Computed values

2×1-reconstructed Ge(100) with each dimer atom terminated by one H, reaction Ge-H* + HfCl4 → Ge-Cl* + HfHCl3 (ligand's swap with surface hydrogen), 1.28 nm² cell by HSE06-D3(BJ)//r2SCAN+rVV10 (remark: not checked against measurements) -> adsorption energy before reaction (negative if bound) -0.79 eV, reaction energy (from the separated reactants to the separated products) 1.23 eV, reaction energy (from the separated reactants to the adsorbed products, before desorption) 0.28 eV, desorption energy of the gaseous product 0.95 eV
HCl-covered hydroxylated monoclinic HfO₂(-111) (terminal OH 2.3 nm⁻², bridging OH 2.3 nm⁻², HCl 3.1 nm⁻²), 1.31 nm² cell by r2SCAN+rVV10 (remark: a rebuilt layer, which a real surface needn't reach) -> mean Bader charge (added H bonded to 1 O) 0.63 e, mean H-O bond length (added H bonded to 1 O) 0.979 Å
amorphous Ga2O3, O atom (neighbours Ga at 1.81 Å (which has 4 O), Ga at 1.96 Å (5 O), Ga at 2.01 Å (4 O); 2.83 Å from the defect) at an O vacancy holding two H (charge +1; as one H on metal and a hydroxyl; the missing O was bonded to 3 Ga; nearest metals Ga at 1.9 Å, Ga at 1.9 Å, Ga at 2.5 Å, Ga at 3.3 Å and Ga at 3.5 Å) by HSE06 on r2SCAN geometries (remark: a learned potential made the glass; this form is never the stable one in HSE06) -> net s spin on the atom (in its PAW sphere) 0.012 electrons, net p spin on the atom (in its PAW sphere) 0.069 electrons
solid In(Me)3, molecular crystal, space group P42/n, 8 formula units per primitive cell by r2SCAN+rVV10//rev-vdW-DF2 (remark: the same calculation in rev-vdW-DF2 missed its lab check on differences between like compounds; the crystal has an imaginary mode) -> static sublimation energy (no vibrations) 80.1 kJ/mol, sublimation enthalpy at 298 K 72.1 kJ/mol
gas-phase dissociative ionization e⁻ + c-C4F6 → C4F5⁺ (SMILES F[C]1C(F)=C(F)C1(F)F) + F + 2 e⁻, parent molecule: hexafluorocyclobutene by ωB97M-V//ωB97X-D3(BJ) -> thermochemical threshold energy at 0 K 13.01 eV
bare Mo(110) surface, reaction C3H7Si* → C3H7* + Si* at a full inhibitor layer of trichloro(propyl)silane (bound by Si(nPr)Cl3 → SiC3H7* + 3 Cl*; 2.0 per nm²), 1.54 nm² cell by optB88-vdW//r2SCAN+rVV10 (remark: r2SCAN+rVV10 missed its lab check on layers' densities and losses; other bonds change too) -> activation barrier 1.86 eV
surface decomposition of HCO* to CH* + O* on the Si termination of NbSi₂(10-12) by harmonic transition-state theory on r2SCAN+rVV10//rev-vdW-DF2 (remark: the same calculation in rev-vdW-DF2 missed its lab check on barriers; the surface itself rearranges) -> log10 of the backward rate constant in s⁻¹ (300 °C, per site at unit coverages) -7.2
SiMe2Cl2 adsorbed on Ru(0001), with a quarter layer of O in hcp hollows (2×2), coverage 0.99 per nm², intact by rev-vdW-DF2 (remark: not checked against measurements; at best metastable, as a reacted form is lower in r2SCAN+rVV10) -> adsorption energy (negative if bound) -0.79 eV
amorphous sp²-bonded BN, reaction B-N + HF → B-F + H-N of one molecule with one B-N bond, at one 1.48 Å bond picked for a low transition state, with the attacked B bonded to 3 N, and the leaving N to 3 B at angles of 102° and 143° to the bond by r2SCAN+rVV10 (remark: the glass is a bond-switching model) -> zero-point correction to the energy of the molecule beside the bond before it reacts (relative to the free gas and the empty glass) 0.07 eV
bare TiN(100) versus amorphous SiO2 with 4.1 OH per nm², initial uptake of MoCl5 after the inhibitor methanethiol (100 Pa; a full layer wherever it stays), precursor at 10 Pa by transition-state theory on optB88-vdW//r2SCAN+rVV10 (no better than guessing on published processes) (remark: r2SCAN+rVV10 missed its lab check on sticking probabilities; first steps on ideal surfaces, not a film's selectivity; one patch of a glass that a learned potential made; the limits are for a further step that takes 1 s or no time; the slab has a lower form; this approach missed its lab check on selectivity; uptake on SiO2 may be too low; uptake on TiN(100) is rough) -> lower limit of log10 of the uptake rate on TiN(100) over that on SiO2 (400 °C) -2.5, upper limit of log10 of the uptake rate on TiN(100) over that on SiO2 (400 °C) 0.4
lone Mo ad-atom on Al(110) by PBEsol (remark: the same calculation in r2SCAN+rVV10 missed its lab check on barriers; the adatom is metastable, as it's lower once it enters or rearranges the surface) -> hopping diffusion barrier in the easiest direction 0.392 eV, hopping diffusion barrier in the second easiest direction 2.264 eV, barrier for exchange with a surface atom 0.105 eV
the gas-phase dissociative electron attachment e⁻ + FeBr(CO) → Fe(CO)⁻ + Br by PBE0-D3(BJ)//ωB97X-D3(BJ) (remark: not checked against measurements) -> thermochemical threshold energy at 0 K 3.45 eV
anatase TiO2 with 2 Ga for Ti and 1 Mo for Ti in 8 formula units, lowest arrangement found, stress-free, space group Cm by r2SCAN+rVV10 (remark: not checked against measurements) -> mean bond length of Ti 1.943 Å, shortest bond of Ti 1.862 Å, effective coordination number of Ti 5.9, largest displacement of Ti from its ideal site 0.09 Å, mean bond length of Ga 1.969 Å, shortest bond of Ga 1.924 Å
w-Al₀.₇₅Sc₀.₂₅N with 12.5% Zr and 4.17% compensating vacancies on the cation sublattice, stress-free, one quasi-random Al28Sc12Zr6N48 cell by r2SCAN (remark: the same calculation in HSE06 missed its lab check) -> calculated band gap (counting any defect levels) 2.8 eV
bare InP(110), reaction Ga (adatom) + In (top layer) → Ga (top layer) + In (adatom) (incorporation of an adatom), 1.47 nm² cell by r2SCAN+rVV10 (remark: its k-points omit Γ, so the gap may be too wide) -> highest occupied level of the slab (with Ga as an adatom, relative to vacuum) -4.43 eV, lowest unoccupied level of the slab (with Ga as an adatom, relative to vacuum) -3.76 eV, highest occupied level of the slab (with Ga in the top layer, and the In atom that it displaced as an adatom nearby, relative to vacuum) -4.40 eV, lowest unoccupied level of the slab (with Ga in the top layer, and the In atom that it displaced as an adatom nearby, relative to vacuum) -3.68 eV
aqueous conversion of [Ru(HO2)2(H2O)4]²⁺ (octahedral, singlet, ligand bound by 2 O, protonated at O ×2) to [Ru(HO2)2(H2O)4]²⁺ (octahedral, triplet, ligand bound by 2 O, protonated at O ×2), ligand, in any protonation state: peroxide by PBE0-D3(BJ)/SMD//B3LYP-D4 with no outer waters (remark: not checked against measurements) -> standard Gibbs energy change at 25 °C 13.3 kJ/mol
wet-etch reaction in which aqueous HF cleaves the Si-O bond of Si(OH)₃-OPO(OH)₂ (a molecular model of phosphosilicate glass), 3 further explicit waters, etchant at 1 mol/L, associative path by DLPNO-CCSD(T)/CBS//B3LYP-D4 plus ωB97M-V/SMD solvation (remark: this method missed its lab check; the change with temperature is unreliable) -> log10 of the Eyring rate per bond in s⁻¹ (80 °C, 1 mol/L of etchant) 5.8
aqueous reaction H2O + [Si(OH)3(OAl(OH)3)]⁻ → Si(OH)4 + [Al(OH)4]⁻, undissociated molecules at 1 mol/L in pure water, no explicit solvent by PBE0-D3(BJ)/SMD//B3LYP-D4 (remark: checked against only a few measurements) -> Gibbs energy of reaction at 25 °C 25.4 kJ/mol
amorphous InZnO_x (In/Zn = 1/5), O atom (bonded to 1 In and 3 Zn; 3.53 Å from the defect) at an O vacancy holding one H (charge +1; as H on metal; the missing O was bonded to 4 Zn; nearest metals Zn at 1.8 Å, Zn at 1.8 Å, Zn at 2.4 Å, Zn at 2.9 Å and Zn at 3.1 Å) by r2SCAN (remark: not checked against measurements; a learned potential made the glass; without the cell's charged background, about 0.2 eV higher per unit of positive charge; with the core hole its sign may differ) -> initial-state O 1s binding-energy shift (relative to its element's mean in the defect-free film) -0.04 eV, initial-state O 1s binding-energy shift (relative to the same atom without the defect) -0.67 eV
the reaction SiH3I* → SiH2I* + H* on Si-terminated NiSi2(111) by rev-vdW-DF2 (remark: not checked against measurements) -> reaction energy (each species adsorbed separately) -0.81 eV
amorphous InZnO_x (In/Zn = 5/1), O atom (bonded to 3 In at 2.06 to 2.18 Å) (the lower in coupling of 2 such), defect-free, quenched sample 2 by r2SCAN with semicore states (remark: such values missed their lab check; a learned potential made the glass) -> quadrupole coupling C_Q of ¹⁷O 3.80 MHz
isolated Mn atom on suspended defect-free graphene, strained 6% biaxially in tension by r2SCAN+rVV10 (remark: not checked against measurements; assumes that the spin changes freely) -> barrier to pass through the sheet from where it lands 3.03 eV
gaseous Si(tBu)Cl2, name: (tert-butyl)dichlorosilicon by ωB97M-V//ωB97X-D3(BJ) (remark: not checked against measurements) -> vertical ionization energy 7.96 eV, adiabatic ionization energy 6.91 eV, vertical electron affinity 1.43 eV, anion vertical detachment energy 2.97 eV
wurtzite GaN [P63mc], F on N's site next to a vacancy of Ga, net spin 1 μB at charge +2 and 2 μB at charge +1 by r2SCAN (remark: the spin is unsure; may be a broken-symmetry spin state; one charge would lose its carrier to a band; such energies were too low in their lab check) -> vertical emission energy if radiative (electron capture at charge +2) 2.13 eV, vertical photoionization energy (hole release from charge +2) 0.24 eV